Computed values

Crystal	Symmetry	Theory	Electron effective mass [m_e]
SnGe$_{3}$O$_{8}$	Immm	MS2	0.20